{"formula": "alpha-quartz SiO2", "sg": "P3221", "case": "Zn atom occupying a Si lattice site, spin state with total moment 1 μB for defect charge -1 and 0 μB for defect charge -2", "xc": "r2SCAN meta-GGA", "remark": "this method missed its lab check", "transition level above valence band (-1/-2) [eV]": 2.82, "transition level below conduction band (-1/-2) [eV]": 3.79}
{"formula": "quartz-type GeO2", "case": "defect pair of a F atom occupying an O lattice site and a Ge vacancy, lowest formation energy configuration for each q", "xc": "DD-r2SCAN", "remark": "its two charges lie on unlike sites or axes; not checked against measurements", "transition level above valence band (0/-1) [eV]": 4.49, "pressure coefficient of the transition level's height above the valence band (0/-1) [meV/GPa]": -21, "pressure coefficient of the transition level's depth below the conduction band (0/-1) [meV/GPa]": 68}
{"formula": "Ga1 In1 O4 Zn1", "sg": "P2/m", "case": "defect pair of a Li atom occupying a Zn lattice site and a Li atom occupying a Zn lattice site, cation-ordered cell, minimum-energy defect configuration for every charge state", "xc": "DD-r2SCAN", "remark": "the pair may not be bound; not checked against measurements", "transition level above valence band (-1/-2) [eV]": 1.91, "pressure coefficient of the transition level's height above the valence band (-1/-2) [meV/GPa]": -12, "pressure coefficient of the transition level's depth below the conduction band (-1/-2) [meV/GPa]": 35}
{"formula": "ferroelectric orthorhombic HfO2", "case": "Cr atom occupying a Hf lattice site", "xc": "G0W0 from r2SCAN + r2SCAN relaxation energies", "remark": "less sure for a partly filled d or f shell; the host's gap may be too narrow; not converged with the cell's size; not checked against measurements", "transition level above valence band (+2/+1) [eV]": 0.89}
{"formula": "Fe interstitial inside the layer of free-standing monolayer 2H-MoTe2", "xc": "dielectric-dependent range-separated hybrid r2SCAN", "remark": "the defect holds the carrier little better than the perfect sheet does; such values missed their lab check", "transition level above valence band (-1/-2) [eV]": 2.34, "transition level below conduction band (-1/-2) [eV]": -0.44, "transition level relative to the vacuum level (-1/-2) [eV]": -3.06}
{"formula": "Sc on W's site in free-standing monolayer 2H-WS2", "xc": "r2SCAN+rVV10 + spin-orbit coupling", "remark": "such values missed their lab check", "transition level above valence band (-1/-2) [eV]": 1.75, "transition level below conduction band (-1/-2) [eV]": -0.04, "transition level relative to the vacuum level (-1/-2) [eV]": -3.97}
{"formula": "diamond cubic Si", "case": "substitutional Y atom, spin state with total moment 1 μB for defect charge 0 and 0 μB for defect charge -1", "xc": "HSE06 hybrid DFT", "transition level above valence band (0/-1) [eV]": 0.49, "transition level below conduction band (0/-1) [eV]": 0.65}
{"formula": "hexagonal CdSe", "case": "P atom occupying a Cd lattice site", "xc": "DD-RSH-CAM", "remark": "spin-orbit coupling matters here, and is left out", "transition level above valence band (+3/+1) [eV]": 0.66, "transition level below conduction band (+3/+1) [eV]": 1.44, "transition level above valence band (+1/0) [eV]": 1.88, "transition level below conduction band (+1/0) [eV]": 0.22}
{"formula": "4H-SiC", "sg": "P63mc", "case": "F atom occupying a C lattice site, lowest formation energy configuration for each q", "xc": "r2SCAN meta-GGA", "remark": "not checked against measurements", "transition level above valence band (+1/0) [eV]": 2.41, "pressure coefficient of the transition level's height above the valence band (+1/0) [meV/GPa]": 10, "pressure coefficient of the transition level's depth below the conduction band (+1/0) [meV/GPa]": -8}
{"formula": "Ti_W + H adatom pair in a suspended 2H-WSe2 monolayer", "xc": "rev-vdW-DF2", "remark": "depends on the cell's size; the same atoms are lower as another defect; such values missed their lab check", "transition level above valence band (+1/0) [eV]": -0.22, "transition level below conduction band (+1/0) [eV]": 1.81, "transition level relative to the vacuum level (+1/0) [eV]": -5.53}
{"formula": "sphalerite (ZnS)", "case": "As atom occupying a S lattice site", "xc": "r2SCAN with HSE06 band edges + a polaron self-interaction correction", "remark": "may be too deep; the host's gap may be too narrow; this method missed its lab check", "transition level above valence band (0/-1) [eV]": 1.25, "transition level below conduction band (0/-1) [eV]": 2.13}
{"formula": "Ti_Pt defect in a free-standing 1T-PtSe2 monolayer", "xc": "dielectric-dependent range-separated hybrid r2SCAN", "remark": "such values missed their lab check", "transition level above valence band (+1/0) [eV]": 0.26, "transition level below conduction band (+1/0) [eV]": 2.21, "transition level relative to the vacuum level (+1/0) [eV]": -6.18, "transition level above valence band (0/-1) [eV]": 2.15, "transition level below conduction band (0/-1) [eV]": 0.33, "transition level relative to the vacuum level (0/-1) [eV]": -4.29}
{"formula": "Si2ON2", "sg": "Cmc21", "case": "P on O's site", "xc": "HSE06 hybrid DFT", "remark": "the host's gap may be too narrow; not checked against measurements", "transition level above valence band (+1/0) [eV]": 1.20, "transition level below conduction band (+1/0) [eV]": 5.40, "transition level above valence band (0/-1) [eV]": 2.96, "transition level below conduction band (0/-1) [eV]": 3.63}
{"formula": "w-AlN", "case": "Ni atom occupying an Al lattice site, spin state with total moment 3 μB for defect charge 0 and 2 μB for defect charge -1", "xc": "HISS", "remark": "this method missed its lab check", "transition level above valence band (0/-1) [eV]": 2.34, "transition level below conduction band (0/-1) [eV]": 4.28}
{"formula": "C_S defect in a free-standing 1T-HfS2 monolayer", "xc": "dielectric-dependent range-separated hybrid r2SCAN", "remark": "such values missed their lab check", "transition level above valence band (+2/+1) [eV]": 0.74, "transition level below conduction band (+2/+1) [eV]": 2.32, "transition level relative to the vacuum level (+2/+1) [eV]": -6.76}
{"formula": "cubic Y2O3", "sg": "Ia-3", "case": "W on Y's site, on the 8a site with 6 O neighbours at a mean 2.28 Å", "xc": "r2SCAN with HSE06 band edges", "remark": "spin-orbit coupling matters here, and is left out; less sure for a partly filled d or f shell; the host's gap may be too narrow", "transition level above valence band (+3/+2) [eV]": 2.73, "transition level below conduction band (+3/+2) [eV]": 2.92, "transition level above valence band (+2/+1) [eV]": 3.54, "transition level below conduction band (+2/+1) [eV]": 2.11, "transition level above valence band (+1/0) [eV]": 4.04, "transition level below conduction band (+1/0) [eV]": 1.62}
{"formula": "zinc-blende GaAs", "sg": "F-43m", "case": "interstitial Al", "xc": "HSE06 hybrid DFT", "remark": "a charge may not be stable; a lower state may be missing; the guest may have taken a host atom's site; spin-orbit coupling matters here, and is left out; this method missed its lab check", "transition level above valence band (+3/+1) [eV]": 0.21, "transition level below conduction band (+3/+1) [eV]": 1.15}
{"formula": "bromellite (BeO)", "case": "As atom occupying an O lattice site", "xc": "HSE06 hybrid DFT", "remark": "the host's gap may be too narrow; not checked against measurements", "transition level above valence band (+3/+2) [eV]": 2.19, "transition level below conduction band (+3/+2) [eV]": 7.37, "transition level above valence band (+2/+1) [eV]": 2.89, "transition level below conduction band (+2/+1) [eV]": 6.68, "transition level above valence band (+1/0) [eV]": 3.63, "transition level below conduction band (+1/0) [eV]": 5.93}
{"formula": "wurtzite GaN", "sg": "P63mc", "case": "Sr atom occupying a Ga lattice site", "xc": "DD-RSH-CAM", "remark": "this method missed its lab check", "transition level above valence band (+1/0) [eV]": 0.72, "transition level below conduction band (+1/0) [eV]": 2.91, "transition level above valence band (0/-1) [eV]": 1.14, "transition level below conduction band (0/-1) [eV]": 2.49}
{"formula": "substitutional nitrogen impurity (N_O) in an amorphous oxide of In and Ga in the atomic ratio 1:2", "case": "on a fourfold-coordinated O site with Ga (1.90, 1.90, 1.97 Å) and In (2.54 Å) neighbors in the pristine host", "xc": "HSE06 hybrid DFT", "remark": "a learned potential made the glass; not checked against measurements, and a related check on crystals missed; one site in one model", "transition level above valence band (+1/-1) [eV]": 1.56}
{"formula": "zinc-blende AlSb", "case": "Ta interstitial", "xc": "DD-RSH-CAM", "remark": "a lower state may be missing; spin-orbit coupling matters here, and is left out; less sure for a partly filled d or f shell; this method missed its lab check", "transition level above valence band (+2/+1) [eV]": 0.67, "transition level below conduction band (+2/+1) [eV]": 1.12, "transition level above valence band (+1/0) [eV]": 1.05, "transition level below conduction band (+1/0) [eV]": 0.74, "transition level above valence band (0/-1) [eV]": 1.41, "transition level below conduction band (0/-1) [eV]": 0.38}
{"formula": "zinc-blende BP", "case": "Cr interstitial", "xc": "G0W0 from r2SCAN + r2SCAN relaxation energies", "remark": "a lower state may be missing; less sure for a partly filled d or f shell; not converged with the cell's size; not checked against measurements", "transition level above valence band (+1/0) [eV]": 0.83}
{"formula": "γ-InSe", "case": "N interstitial", "xc": "DD-RSH-CAM", "remark": "a lower state may be missing; this method missed its lab check", "transition level above valence band (0/-1) [eV]": 0.62, "transition level below conduction band (0/-1) [eV]": 0.83}
{"formula": "beta-Si3N4", "sg": "P63/m", "case": "vacancy of N, on the N site with 3 Si neighbours at a mean 1.73 Å, net spin 1 μB at charge +2 and 0 μB at charge +1", "xc": "r2SCAN meta-GGA", "remark": "one charge is never the lowest (negative U); one charge would lose its carrier to a band; this method missed its lab check", "transition level above valence band (+2/+1) [eV]": -0.49, "transition level below conduction band (+2/+1) [eV]": 5.48}